Crystal  Symmetry  System  Theory  Remark  Result
Ge5SSe3Te  R3m  at 3 GPa  r2SCAN meta-GGA  -  volume 22 Å³/atom
TaMoNiPt  Pmmm, orthorhombic  -  WC  -  density of states within about 0.2 eV of the Fermi level 0.773 states/eV per atom; mean Fermi velocity 3.693 10⁵ m/s
MgPb₂Sn₂S₅  R3m, rhombohedral  -  r2SCAN meta-GGA  -  volume 24 Å³/atom
Al2PAs  P-4m2  +1.2% uniaxial strain along [001]  HSE06 hybrid DFT  -  calculated smallest direct gap 2.183 eV
Al₄Sn  I4/m, tetragonal  -  r2SCAN meta-GGA  without LO-TO splitting  highest zone-center phonon frequency 278 cm-1
Cs₂LaBiSe₄  P2/m, monoclinic  -  r2SCAN+D4  -  calculated band gap 2.0 eV
LaYTe₂F₂  P2/m, monoclinic  -  CAM-B3LYP+SOC  -  highest zone-centre vibration of the computed cell 412.1 cm⁻¹
Sr₄S₂BrCl₃  Cm, monoclinic  -  WC  doubtful: it includes the strain energy of another functional's geometry  formation energy -2.3 eV/atom
PbMgC₂O₆  R-3, rhombohedral  -  LDA+U  -  calculated smallest direct gap 4.385 eV
Mo₃Cu  Pm-3n, cubic  -  PET-OMat-S (machine-learned potential)  -  shear modulus (Hill average) 50.43 GPa; Young's modulus (Hill average) 139.5 GPa; elastic constant C11 317.2 GPa; elastic constant C12 139.8 GPa; elastic constant C44 33.91 GPa; Poisson's ratio (Hill average) 0.383
Ge₇Si₃  R3m, rhombohedral  (11-20) in-plane biaxial strain of +0.8%  DFT (PBEsol)  -  lowest optical phonon at the zone centre (negative if imaginary) 50.42 cm⁻¹
Sc₃Pt₂Mg  P4/mmm, tetragonal  -  DFT (PBEsol)  -  formation energy -0.8 eV/atom
TiNi₃In₂  P4/mmm, tetragonal  -  DFT (PBEsol)  -  resistivity times mean free path, ρλ (in the basal plane) 11.19 10⁻¹⁶ Ω m²; resistivity times mean free path, ρλ (along c) 56.40 10⁻¹⁶ Ω m²; Poisson's ratio (Hill average) 0.330; longitudinal speed of sound in a polycrystal 5.031 km/s; transverse speed of sound in a polycrystal 2.537 km/s; elastic Debye temperature 348.5 K
Au₄CuSi  P4/mmm, tetragonal  -  DFT (PBEsol)  -  lowest optical phonon at the zone centre (negative if imaginary) 43.92 cm⁻¹
LaPdSb  F-43m, cubic  -  DFT-LDA  -  elastic constant C44 30.91 GPa; Poisson's ratio (Hill average) 0.322; longitudinal speed of sound in a polycrystal 4.227 km/s; transverse speed of sound in a polycrystal 2.167 km/s; elastic Debye temperature 247.2 K
PtCu3  Pm-3m  +1.2% biaxial strain in the (001) plane  DFT-LDA  -  density of states within about 0.2 eV of the Fermi level 0.478 states/eV per atom
HfTi3Ga2N2  P3m1  -  DFT-LDA  -  density of states within about 0.2 eV of the Fermi level 0.397 states/eV per atom
ScAu₂Ga  Fm-3m, cubic  -  PET-OMAD-S (machine-learned potential)  -  volume 17 Å³/atom
In3GaN2SbAs  Cm  -  DFT-LDA  doubtful: it includes the strain energy of another functional's geometry  formation energy 0.0 eV/atom
SrGaPO  P3m1  -  DFT (PBEsol)  -  elastic Debye temperature 371.9 K
scheelite-type BaWO₄  -  (001) in-plane biaxial strain of +3%  r2SCAN meta-GGA  -  energy relative to the unstrained cell 9.468 meV/atom; mean in-plane stress, positive in tension 2.846 GPa
Sb₃GaAlN₅  R3m, rhombohedral  -  PET-OMat-S (machine-learned potential)  without LO-TO splitting  highest zone-center phonon frequency 691 cm-1
CdHfN2  R-3m  +0.8% biaxial strain in the (0001) plane  PET-OMat-S (machine-learned potential)  -  volume 13 Å³/atom
BaC₂  C2/c, monoclinic  -  HSE06 hybrid DFT  -  calculated band gap 3.6 eV
AlB₄N₅  I-4m2, tetragonal  10 GPa  TM  -  volume 7 Å³/atom
Sr₂OBr₂  Ibam, orthorhombic  -  DFT (PBEsol)  -  mean electron effective mass 0.33 m_e
In₄PAsSb₂  P-4m2, tetragonal  -  rSCAN  -  volume 31 Å³/atom
Fr₂BiP₂  Fmmm, orthorhombic  -  SCAN  -  calculated band gap 0.3 eV
CuNCO  Cmcm, orthorhombic  -  vdW-DF2  doubtful: it relaxed to a cell whose proportions differ from the given one's by over 8%  calculated smallest direct gap 2.060 eV
NiAl₂  Fm-3m, cubic  -  SevenNet-0 (machine-learned potential)  -  volume 15 Å³/atom
IrRhAl₂  Fm-3m, cubic  -  r2SCAN+rVV10  -  calculated band gap 0.0 eV
Ba₂CdIn₂O₆  C2/m, monoclinic  -  MACE-MPA-0 (machine-learned potential)  -  formation energy -1.8 eV/atom